Relaxed structures from a DFT study of interstitial Ag at the perfect screw dislocation in CdTe (F-43m)

They can include metastable forms and reference structures, such as a clean host or a free molecule. Learned potentials proposed many of the starting structures, and made any amorphous part.

The defect in the dipole's cell (AgCd288Te288, charge +3), relaxed in r2SCAN:
577
Lattice="24.4714 -22.6404 2.3182 23.7863 22.6404 -2.3204 0 0 18.5481" pbc="T T T"
Te 14.297 10.776 -1.067
Cd 33.042 11.886 -0.861
Cd 30.335 8.117 -0.787
Cd 16.99 11.647 -0.824
Te 17.005 14.494 -0.805
Te 27.68 7.12 -0.671
Cd 22.304 7.974 -0.668
Te 22.322 10.814 -0.659
Te 30.363 10.942 -0.705
Cd 24.99 11.79 -0.617
Te 24.982 14.625 -0.457
Cd 19.655 15.494 -0.509
Cd 27.648 15.611 -0.501
Te 19.604 18.329 -0.152
Te 27.578 18.437 -0.207
Cd 22.27 19.329 -0.106
Te 2.264 -0.462 0.269
Cd 4.927 0.518 0.308
Cd 45.158 0.44 0.408
Cd 14.452 -3.307 0.48
Te 10.286 -0.433 0.527
Te 42.479 -0.564 0.605
Te 4.889 3.345 0.567
Cd 7.558 4.288 0.759
Te 7.566 7.128 0.809
Cd 39.766 4.232 0.861
Te 39.748 7.059 1.028
Cd 10.252 8.005 1.081
Cd 36.148 -7.122 1.169
Cd 37.047 0.588 1.21
Te 37.056 3.392 1.205
Cd 12.955 11.704 1.234
Te 36.48 -4.246 1.283
Te 12.939 3.24 1.29
Cd 34.372 8.102 1.319
Cd 11.934 -6.945 1.434
Cd 12.911 0.402 1.401
Te 15.625 6.985 1.366
Te 34.376 10.928 1.438
Cd 15.628 4.141 1.529
Cd 31.652 4.371 1.514
Te 31.687 7.188 1.516
Cd 18.305 7.904 1.541
Te 18.329 10.747 1.503
Te 9.26 -7.922 1.639
Te 34.32 -0.222 1.575
Te 23.662 7.054 1.648
Cd 26.321 8.038 1.645
Cd 29.005 11.859 1.621
Te 11.936 -4.113 1.74
Te 20.987 3.231 1.689
Te 29.012 3.364 1.709
Cd 23.64 4.221 1.75
Te 26.344 10.871 1.689
Cd 20.992 11.727 1.665
Cd 34.1 -2.958 1.81
Te 18.332 -0.582 1.825
Te 20.986 14.569 1.806
Te 29.009 14.689 1.793
Cd 20.983 0.402 1.923
Cd 28.977 0.548 1.885
Cd 23.653 15.551 1.876
Ag 40.204 -4.555 2.029
Cd 6.455 -3.218 1.999
Te 26.356 -0.472 1.983
Cd 26.241 19.374 2.139
Te 23.58 18.376 2.198
Te 23.846 -4.284 2.423
Te 31.76 -4.239 2.422
Cd 26.477 -3.282 2.376
Cd 18.507 -3.362 2.494
Te 6.267 -0.433 2.61
Cd 0.926 0.48 2.613
Te 46.516 -0.511 2.689
Te 29.36 -7.984 2.838
Cd 23.956 -7.105 2.762
Te 15.861 -4.302 2.805
Cd 8.918 0.536 2.848
Cd 24.006 -18.411 2.866
Te 21.298 -8.069 2.853
Cd 32.04 -7.092 2.941
Te 21.328 -19.379 2.952
Te 24.001 -15.58 2.985
Cd 26.672 -14.619 2.986
Te 26.685 -11.779 2.951
Cd 21.312 -10.898 2.991
Cd 29.352 -10.833 3.028
Cd 41.097 0.382 2.993
Cd 18.646 -14.664 3.122
Cd 15.933 -7.117 3.121
Te 8.91 3.361 3.088
Te 18.64 -11.836 3.171
Te 34.735 -11.779 3.246
Te 41.077 3.219 3.154
Te 11.595 7.045 3.423
Cd 38.411 8.038 3.374
Cd 13.271 -10.788 3.544
Te 37.467 -8.076 3.508
Te 38.358 -0.462 3.482
Cd 37.904 -3.24 3.577
Cd 11.589 4.197 3.575
Cd 35.716 4.331 3.554
Te 35.718 7.151 3.62
Te 14.303 10.771 3.568
Te 13.265 -7.954 3.71
Cd 14.284 7.921 3.667
Cd 40.167 -7.233 3.838
Te 14.288 -0.666 3.838
Te 33.017 3.468 3.827
Cd 30.329 8.119 3.84
Cd 16.996 11.631 3.828
Cd 33.036 11.889 3.774
Cd 32.915 0.675 3.916
Te 16.958 3.176 3.869
Te 19.659 6.958 3.853
Te 30.357 10.944 3.927
Te 17.027 14.474 3.875
Cd 7.899 -7.001 3.979
Cd 19.63 4.121 3.999
Cd 27.645 4.295 4.022
Te 27.674 7.122 3.96
Cd 22.313 7.957 3.966
Te 22.342 10.796 3.972
Cd 25.004 11.782 4.017
Cd 16.936 0.33 4.102
Te 24.997 3.299 4.075
Cd 19.674 15.473 4.149
Cd 27.67 15.609 4.131
Cd 10.47 -3.169 4.179
Te 30.337 -0.406 4.22
Te 25.009 14.617 4.169
Te 7.824 -4.167 4.273
Te 22.353 -0.527 4.267
Cd 24.991 0.474 4.281
Te 27.61 18.435 4.416
Cd 42.782 -3.32 4.506
Te 19.604 18.313 4.505
Cd 22.264 19.329 4.541
Te 40.205 -4.504 4.699
Te 27.81 -4.249 4.724
Cd 22.492 -3.332 4.719
Cd 30.401 -3.19 4.71
Te 19.852 -4.318 4.826
Te 2.269 -0.461 4.911
Cd 4.931 0.519 4.947
Cd 45.172 0.438 5.042
Te 25.312 -8.034 5.094
Cd 27.968 -7.072 5.129
Cd 14.45 -3.312 5.117
Te 25.353 -19.334 5.173
Cd 28.023 -18.364 5.208
Cd 19.948 -7.135 5.168
Te 42.497 -0.572 5.231
Te 10.283 -0.436 5.161
Te 4.891 3.345 5.206
Cd 19.975 -18.455 5.291
Te 28.027 -15.528 5.306
Cd 22.649 -14.664 5.31
Te 22.656 -11.829 5.309
Cd 25.322 -10.87 5.262
Te 33.467 -7.934 5.31
Te 19.975 -15.624 5.429
Cd 30.699 -14.577 5.434
Te 30.726 -11.728 5.361
Te 17.283 -8.065 5.431
Cd 7.559 4.287 5.396
Te 7.567 7.126 5.446
Cd 17.294 -10.893 5.501
Cd 33.407 -10.807 5.535
Cd 39.763 4.226 5.505
Te 39.745 7.052 5.669
Cd 10.254 7.999 5.715
Te 14.609 -11.772 5.834
Cd 36.157 -7.098 5.804
Cd 37.068 0.538 5.845
Te 37.063 3.352 5.844
Te 12.935 3.233 5.926
Cd 12.958 11.699 5.864
Te 36.513 -4.24 5.97
Cd 12.908 0.396 6.037
Te 15.624 6.968 6.001
Cd 34.368 8.109 5.953
Cd 11.931 -6.946 6.07
Cd 31.635 4.391 6.146
Te 18.367 10.676 6.113
Te 34.373 10.935 6.073
Te 34.329 -0.239 6.218
Cd 15.625 4.126 6.165
Te 31.68 7.204 6.15
Cd 18.319 7.84 6.168
Te 9.255 -7.919 6.274
Te 20.988 3.225 6.338
Te 29.001 3.371 6.343
Te 23.662 7.048 6.29
Cd 26.322 8.035 6.284
Te 26.346 10.868 6.331
Cd 21.014 11.694 6.299
Cd 29.007 11.858 6.26
Te 11.932 -4.113 6.375
Cd 23.642 4.214 6.388
Te 21.047 14.535 6.425
Te 29.011 14.688 6.437
Cd 34.12 -2.979 6.494
Te 18.333 -0.585 6.464
Cd 28.965 0.555 6.522
Cd 23.703 15.543 6.508
Cd 6.483 -3.214 6.628
Te 26.346 -0.468 6.618
Cd 20.986 0.396 6.564
Te 23.643 18.372 6.803
Cd 26.295 19.383 6.762
Cd 26.447 -3.278 7.009
Te 23.824 -4.287 7.058
Te 31.753 -4.233 7.064
Cd 18.51 -3.365 7.132
Te 6.271 -0.432 7.249
Te 46.516 -0.513 7.334
Cd 0.93 0.476 7.254
Cd 23.953 -7.107 7.401
Te 15.862 -4.303 7.442
Cd 24.007 -18.411 7.503
Te 21.294 -8.07 7.491
Te 29.343 -7.988 7.47
Cd 8.921 0.535 7.486
Te 21.331 -19.381 7.59
Te 24 -15.581 7.622
Cd 26.671 -14.62 7.621
Te 26.679 -11.781 7.587
Cd 21.309 -10.9 7.629
Cd 32.016 -7.088 7.559
Cd 41.138 0.363 7.613
Cd 29.346 -10.837 7.661
Te 8.907 3.359 7.726
Cd 18.643 -14.666 7.761
Te 18.637 -11.838 7.81
Cd 15.933 -7.118 7.758
Te 41.077 3.2 7.794
Te 34.738 -11.784 7.88
Cd 38.408 8.041 8.009
Te 37.48 -8.077 8.145
Te 38.393 -0.506 8.129
Te 11.586 7.035 8.061
Cd 13.27 -10.787 8.18
Cd 11.587 4.187 8.213
Cd 35.709 4.333 8.167
Te 35.715 7.152 8.249
Te 14.291 10.743 8.2
Te 13.263 -7.953 8.346
Cd 37.825 -3.254 8.334
Cd 14.276 7.895 8.3
Cd 17.016 11.459 8.442
Cd 33.036 11.892 8.412
Te 14.288 -0.666 8.476
Cd 32.898 0.698 8.525
Te 16.958 3.175 8.508
Te 33.005 3.487 8.452
Te 19.653 6.963 8.516
Cd 30.328 8.121 8.482
Te 17.14 14.297 8.456
Cd 40.199 -7.372 8.553
Cd 7.899 -6.999 8.618
Cd 19.629 4.125 8.645
Te 27.673 7.123 8.601
Cd 22.313 7.948 8.609
Te 22.345 10.787 8.623
Te 30.357 10.946 8.568
Cd 16.937 0.329 8.74
Te 24.997 3.298 8.717
Cd 27.644 4.297 8.663
Cd 25.007 11.779 8.66
Cd 10.472 -3.169 8.82
Te 25.012 14.614 8.824
Cd 19.74 15.412 8.764
Cd 27.673 15.611 8.776
Te 7.827 -4.165 8.915
Te 22.353 -0.529 8.911
Te 30.329 -0.404 8.851
Cd 24.991 0.473 8.924
Te 19.788 18.257 9.096
Te 27.61 18.437 9.068
Cd 42.938 -3.295 9.19
Cd 22.417 19.35 9.163
Cd 30.356 -3.192 9.332
Te 40.293 -4.529 9.428
Te 27.777 -4.256 9.355
Cd 22.494 -3.334 9.367
Te 19.853 -4.318 9.467
Te 2.276 -0.459 9.552
Cd 4.936 0.522 9.587
Te 25.309 -8.036 9.733
Cd 45.176 0.436 9.687
Te 25.35 -19.339 9.812
Cd 28.02 -18.37 9.846
Cd 19.947 -7.135 9.807
Cd 27.968 -7.077 9.77
Cd 14.451 -3.311 9.755
Te 10.286 -0.435 9.8
Te 4.89 3.347 9.845
Cd 19.973 -18.461 9.927
Te 28.019 -15.535 9.943
Cd 22.647 -14.667 9.946
Te 22.653 -11.832 9.946
Cd 25.319 -10.873 9.899
Te 33.408 -7.974 9.931
Te 42.494 -0.579 9.889
Te 30.705 -11.744 9.997
Cd 7.559 4.285 10.036
Te 19.973 -15.629 10.066
Cd 30.691 -14.591 10.071
Cd 17.293 -10.893 10.139
Te 17.282 -8.065 10.069
Cd 39.761 4.231 10.134
Te 7.562 7.124 10.085
Cd 33.385 -10.842 10.167
Te 39.746 7.056 10.303
Cd 36.086 -7.18 10.417
Cd 10.25 7.991 10.356
Te 14.608 -11.77 10.471
Te 36.235 -4.284 10.47
Cd 37.082 0.568 10.452
Te 37.055 3.373 10.465
Cd 12.946 11.672 10.499
Te 12.937 3.234 10.565
Te 15.623 6.973 10.642
Cd 34.367 8.108 10.585
Cd 11.931 -6.945 10.709
Cd 12.911 0.398 10.676
Te 34.373 10.934 10.709
Te 34.319 -0.167 10.839
Cd 15.626 4.13 10.804
Cd 31.639 4.386 10.79
Te 31.681 7.2 10.789
Cd 18.313 7.854 10.836
Te 18.353 10.693 10.801
Te 9.255 -7.916 10.915
Te 23.664 7.048 10.935
Cd 26.322 8.036 10.925
Cd 21.011 11.686 10.945
Cd 29.007 11.86 10.902
Te 11.934 -4.112 11.015
Cd 33.932 -2.867 11.021
Te 20.988 3.229 10.983
Te 29.003 3.37 10.982
Cd 23.642 4.216 11.03
Te 26.346 10.869 10.977
Te 18.333 -0.583 11.103
Te 21.03 14.527 11.099
Te 29.01 14.689 11.082
Cd 20.985 0.399 11.205
Cd 28.966 0.554 11.16
Cd 23.686 15.538 11.155
Cd 6.483 -3.213 11.273
Te 26.349 -0.472 11.259
Cd 26.292 19.378 11.421
Te 23.642 18.363 11.483
Te 23.835 -4.285 11.704
Te 31.684 -4.251 11.695
Cd 26.464 -3.28 11.668
Cd 18.509 -3.362 11.771
Te 6.277 -0.43 11.887
Cd 0.934 0.485 11.896
Cd 23.954 -7.106 12.041
Te 46.522 -0.515 11.976
Cd 24.005 -18.413 12.14
Te 21.296 -8.07 12.129
Te 29.345 -7.988 12.113
Te 15.861 -4.301 12.081
Cd 8.927 0.541 12.124
Te 21.327 -19.385 12.229
Te 26.677 -11.783 12.225
Cd 32.026 -7.102 12.213
Te 40.24 -4.473 12.233
Cd 41.066 0.369 12.247
Te 23.997 -15.583 12.26
Cd 26.668 -14.622 12.259
Cd 21.31 -10.9 12.268
Cd 29.344 -10.837 12.303
Cd 18.645 -14.667 12.399
Te 18.638 -11.838 12.447
Cd 15.932 -7.116 12.396
Te 41.064 3.203 12.427
Te 8.915 3.365 12.364
Te 34.724 -11.794 12.515
Cd 38.409 8.042 12.645
Te 37.434 -8.105 12.742
Cd 37.679 -3.241 12.685
Te 11.599 7.05 12.699
Cd 13.269 -10.785 12.817
Te 38.323 -0.492 12.759
Cd 35.709 4.339 12.804
Te 14.297 10.781 12.837
Cd 40.141 -7.325 12.912
Cd 11.594 4.202 12.851
Te 35.715 7.156 12.883
Cd 14.289 7.929 12.938
Te 13.264 -7.952 12.984
Cd 16.972 11.714 13.038
Cd 33.038 11.89 13.049
Te 16.979 14.571 13
Te 14.29 -0.663 13.115
Te 16.959 3.18 13.148
Te 33.009 3.483 13.099
Cd 30.33 8.12 13.121
Cd 32.896 0.695 13.188
Te 19.657 6.969 13.168
Te 27.676 7.123 13.241
Te 30.359 10.945 13.207
Cd 7.899 -6.998 13.26
Cd 19.628 4.13 13.291
Cd 27.646 4.297 13.303
Cd 22.316 7.955 13.253
Te 22.339 10.793 13.275
Cd 25.001 11.78 13.303
Cd 16.938 0.334 13.379
Te 25 3.299 13.356
Cd 19.657 15.493 13.378
Cd 27.663 15.608 13.419
Cd 10.472 -3.166 13.46
Te 22.354 -0.527 13.55
Te 30.33 -0.409 13.49
Te 25.001 14.614 13.472
Te 7.827 -4.164 13.559
Cd 42.921 -3.285 13.621
Cd 24.992 0.474 13.563
Te 19.579 18.327 13.686
Te 27.607 18.433 13.722
Cd 22.25 19.317 13.776
Te 27.806 -4.249 14.012
Cd 22.492 -3.331 14.005
Cd 30.397 -3.192 14.014
Te 19.853 -4.316 14.104
Te 2.277 -0.461 14.189
Cd 4.937 0.523 14.223
Cd 45.121 0.399 14.322
Te 25.35 -19.333 14.45
Te 25.314 -8.036 14.372
Cd 19.948 -7.134 14.445
Cd 27.97 -7.072 14.412
Cd 14.451 -3.308 14.393
Te 10.289 -0.431 14.438
Cd 28.021 -18.363 14.485
Cd 25.32 -10.873 14.539
Te 42.424 -0.629 14.495
Te 4.892 3.347 14.481
Cd 19.965 -18.467 14.565
Te 28.022 -15.528 14.581
Cd 22.645 -14.67 14.585
Te 22.655 -11.835 14.584
Te 30.719 -11.731 14.634
Te 33.459 -7.944 14.575
Te 19.971 -15.634 14.704
Cd 30.695 -14.579 14.709
Te 17.283 -8.064 14.705
Cd 7.56 4.288 14.672
Te 7.564 7.127 14.721
Cd 17.294 -10.891 14.776
Cd 33.401 -10.818 14.807
Cd 39.759 4.235 14.776
Te 39.745 7.059 14.94
Cd 10.251 7.996 14.992
Te 14.609 -11.769 15.107
Cd 36.154 -7.152 15.069
Te 36.591 -4.283 15.127
Cd 37.036 0.588 15.087
Te 37.051 3.39 15.104
Cd 12.945 11.684 15.145
Te 12.942 3.244 15.202
Cd 34.371 8.106 15.224
Cd 11.931 -6.943 15.346
Cd 12.914 0.407 15.312
Te 15.625 6.994 15.277
Te 34.376 10.932 15.346
Cd 15.63 4.149 15.44
Cd 31.641 4.388 15.434
Te 31.685 7.2 15.428
Cd 18.296 7.942 15.442
Te 18.305 10.789 15.379
Te 34.323 -0.249 15.468
Cd 29.008 11.857 15.54
Te 9.256 -7.918 15.553
Cd 34.189 -2.998 15.636
Te 20.991 3.231 15.622
Te 29.006 3.369 15.62
Te 23.666 7.051 15.576
Cd 26.325 8.036 15.564
Te 26.346 10.869 15.615
Cd 20.979 11.733 15.573
Te 11.934 -4.111 15.655
Te 18.334 -0.58 15.741
Cd 23.645 4.218 15.669
Te 20.972 14.576 15.703
Te 29.008 14.686 15.72
Cd 20.986 0.401 15.845
Cd 28.969 0.554 15.797
Cd 23.644 15.552 15.784
Cd 6.479 -3.215 15.916
Te 26.351 -0.471 15.896
Cd 26.232 19.372 16.046
Te 23.567 18.379 16.089
Te 23.834 -4.287 16.34
Te 31.828 -4.229 16.324
Cd 26.459 -3.279 16.305
Cd 18.51 -3.36 16.408
Te 6.276 -0.43 16.524
Cd 0.912 0.473 16.522
Te 46.498 -0.523 16.601
Te 29.363 -7.983 16.746
Cd 23.956 -7.107 16.678
Te 15.863 -4.3 16.717
Cd 23.988 -18.428 16.778
Te 21.298 -8.07 16.766
Cd 32.041 -7.088 16.848
Cd 8.925 0.541 16.761
Te 21.31 -19.413 16.862
Te 23.994 -15.593 16.897
Cd 26.664 -14.624 16.897
Te 26.683 -11.783 16.862
Cd 21.311 -10.899 16.904
Cd 29.351 -10.834 16.939
Cd 41.068 0.361 16.916
Cd 18.644 -14.664 17.035
Cd 15.934 -7.115 17.032
Te 8.913 3.365 17.001
Te 18.639 -11.836 17.083
Te 41.073 3.204 17.059
Te 34.726 -11.788 17.155
Te 11.595 7.049 17.336
Cd 38.409 8.042 17.284
Te 37.449 -8.098 17.413
Te 38.319 -0.425 17.394
Cd 13.271 -10.786 17.453
Cd 37.831 -3.187 17.486
Cd 11.592 4.201 17.488
Cd 35.708 4.336 17.452
Te 35.715 7.155 17.525
Te 13.266 -7.952 17.62
Cd 14.283 7.927 17.58
Cd 40.148 -7.279 17.688
Te 14.291 -0.659 17.75
Te 33.016 3.456 17.728
Cd 32.914 0.661 17.808
Te 16.959 3.188 17.781
Te 19.639 7.003 17.77
Cd 7.896 -7.001 17.897
Te 40.282 -4.468 17.921
Cd 19.622 4.162 17.912
Cd 27.65 4.294 17.941
Cd 16.938 0.341 18.013
Te 25.003 3.298 17.993
Cd 10.468 -3.168 18.098
Te 30.336 -0.413 18.123
Te 7.823 -4.168 18.2
Te 22.358 -0.53 18.184
Cd 24.995 0.474 18.2
Cd 42.831 -3.286 18.392
Te 27.83 -4.25 18.629
Cd 22.494 -3.335 18.642
Cd 30.427 -3.199 18.607
Te 19.854 -4.317 18.74
Te 25.322 -8.033 19.007
Cd 27.981 -7.072 19.045
Te 25.345 -19.341 19.083
Cd 28.016 -18.368 19.119
Cd 19.948 -7.134 19.08
Cd 19.97 -18.462 19.199
Te 28.023 -15.531 19.217
Cd 22.648 -14.666 19.22
Te 22.659 -11.831 19.22
Cd 25.325 -10.87 19.174
Te 33.458 -7.94 19.218
Te 19.974 -15.63 19.338
Cd 30.695 -14.579 19.345
Te 30.722 -11.731 19.272
Te 17.283 -8.064 19.342
Cd 17.293 -10.891 19.412
Cd 33.404 -10.812 19.447
Te 14.609 -11.769 19.744
